the reaction H2* → 2 H* on Ir(111) precovered with 7.8 NH per nm², 1.03 nm² cell | RPBE//rev-vdW-DF2 (remark: the layer has a lower arrangement that the search missed; the barrier may be too high, as the path starts above the reactants' lowest state; counts from the reactant's rearranged layer; the top may be too high, as its layer is in a higher form than the reactant's; the saddle is mainly another motion than the bond's breaking) | transition-state energy relative to the gas-phase reactant 0.60 eV
the reaction TiCpCl3* → Ti(cyclo[CCHCHCHCH])Cl3* + H* on Al-terminated γ-TiAl(110) precovered with 17.5 Al per nm², 1.37 nm² cell | r²SCAN+rVV10//rev-vdW-DF2 (remark: the same calculation in rev-vdW-DF2 missed its lab check on clean surfaces' barriers; the barrier may be too low, as DFT didn't follow the whole path; the saddle is mainly another motion than the bond's breaking; the slab's lower magnetic state isn't used) | transition-state energy relative to the gas-phase reactant 0.03 eV